Computed values

[r²SCAN+D3(BJ)] ScAl5N6 (space group P3m1), Si substituting for Al (site 1 of 5), 1 in 20: total spin moment per cell = 1 μ_B, maximum spin magnetic moment on a single atom = 0.080 μ_B
[r²SCAN] AgSb3 (space group R-3m): volume = 26 Å3/atom
[HSE] TaNi3 (space group P63/mmc), (0001) surface, 8.5 Å film: DOS within ~0.2 eV of E_F = 0.469 states/eV per atom
[PET-OMAD-S (machine-learned potential)] Hf4GaAsN2 (space group P-6m2), (11-20) surface, 4.9 Å film: surface energy per unit area = 1.8 J/m²
[SOGGA] A15 Mo3Ir, Li_Ir defect, 1/8 substitution: DOS within ~0.4 eV of E_F = 0.976 states/eV per atom
[r²SCAN] Cu2In2Sb (space group C2/m), (100) surface, 12.9 Å film: work function φ = 4.2 eV
[r²SCAN] ScPtNiGa (space group P6_3mc), (10-10) slab, slab thickness = 14.4 Å: work function φ = 3.9 eV
[HSE] ordered Ga2Se1.5Te1.5 (space group Cm): calculated min. direct gap = 1.627 eV
[GGA-PBEsol] Ru3Rh3Co2 (space group R-3m), (11-20) surface, 6.6 Å film: net magnetization = 0.5 μB per atom
[PET-OMat-S (machine-learned potential)] V2O3 (space group R-3), (11-20) slab, slab thickness = 7.2 Å: surface energy per unit area = 1.3 J/m²
[HSE] ScPt9Sn2 (space group P4/mmm), Sc_Sn⁰ defect, supercell of 24 atoms: DOS within ~0.4 eV of E_F = 0.413 states/eV per atom
[GGA-PBEsol] MoNiCu (space group P-6m2), (11-20) slab, slab thickness = 4.1 Å: surface energy per unit area = 2.5 J/m²
[GGA-PBEsol] ζ′-Au5Sn, Na_Sn defect, 1/4 substitution (remark: doubtful): DOS within ~0.4 eV of E_F = 0.324 states/eV per atom
[optB88-vdW] ordered In0.25Ga0.75Se (space group Pm-3m): volume = 23 Å3/atom
[r²SCAN] CaCu2GeSe4 (space group I-42m), (100) surface, 12.2 Å film: VBM depth below vacuum = 5.0 eV
[r²SCAN] hexagonal BaTiO3, Sc_Ti defect (site 1 of 2), 1/6 substitution (remark: doubtful: the cell's symmetry or starting geometry may have kept it from a lower structure): calculated largest energy gap near the Fermi level = 2.403 eV, calculated energy gap between occupied and unoccupied states = 0.000 eV [experiment: undoped BaTiO3 (tetragonal, P4mm): band gap 3.3 eV]
[HSE12] ordered In0.6Al0.4P0.2As0.8 (space group Imm2): calculated bandgap = 1.7 eV
[HSE] Cs2Ni3S4 (space group P6_3/mmc), Br_S defect (site 1 of 2), 1/16 substitution: calculated largest energy gap near the Fermi level = 0.818 eV, calculated energy gap between occupied and unoccupied states = 0.000 eV, total spin moment per cell = 1 μ_B, maximum spin magnetic moment on a single atom = 0.394 μ_B
[PBEsol+U] Sr3CuPtO6 (space group C2/c), Cr_Pt defect, 1/4 substitution (remark: not the ground state): calculated energy gap between occupied and unoccupied states = 0.790 eV
[PET-MAD-S 1.6 (machine-learned potential)] ordered Ba0.75Sr0.25Po (space group Pm-3m): transverse wave speed c_T in a polycrystalline solid = 1.633 km/s, θ_D from the mean sound velocity = 152.9 K
[PBEsol+SOC] UMoB4 (space group Cmmm) (remark: doubtful): maximum spin magnetic moment on a single atom = 0.184 μ_B
[r²SCAN+rVV10] MoIr2Co (space group Cmcm), neutral Co-on-Ir antisite, 32-atom cell: DOS within ~0.4 eV of E_F = 0.589 states/eV per atom, near-E_F spin polarization = 15.85 %, total spin moment per cell = 12.16 μ_B, maximum spin magnetic moment on a single atom = 1.538 μ_B
[r²SCAN+D3(BJ)] CdSnZnO3 (space group P2_1/m): unit-cell parameter a = 5.048 Å, b lattice parameter = 4.324 Å, length of lattice vector c = 7.491 Å
[HSE12] ZrMnP (space group Pnma): calculated bandgap = 0.0 eV
[r²SCAN] Rb2KRhCl6 (space group P-3m1), Te_Cl defect, 1/18 substitution: substitutional energy = 2.7 eV
[r²SCAN+D3(BJ)-ATM] Ag2CuAl4 (space group Imm2), (010) slab, slab thickness = 9.6 Å (remark: doubtful: the cell's symmetry or starting geometry may have kept it from a lower structure): DOS within ~0.2 eV of E_F = 0.381 states/eV per atom
[r²SCAN] AlSn4, film with its surfaces parallel to the (001) planes, thickness: approx. 13 Å: work function φ = 4.3 eV
[GGA-PBEsol] Rh5PtNi2 (space group I4/mmm), neutral O interstitial, 32-atom cell, from the pure elements: energy of formation = 1.2 eV
[DFT-LDA] CsMnF4 (space group P4/n), Zn_Mn defect, 1/4 substitution: total spin moment per cell = 11 μ_B, maximum spin magnetic moment on a single atom = 3.688 μ_B
[r²SCAN] Au12Cu3Zn (space group P4/mmm), Cu_Au⁰ defect (site 5 of 5), supercell of 32 atoms: mean radial displacement of the defect's first coordination shell (positive outward) = -0.058 Å, maximum host-atom displacement Δr_max = 0.233 Å
[mBEEF] AuAg4Al (space group Cmmm) (remark: doubtful: it includes the strain energy of another functional's geometry): E_f = -0.2 eV/atom
[HSE12s] AgCd2AlO4 (space group I-42m), (100) slab, slab thickness = 12.6 Å: calculated min. direct gap = 1.664 eV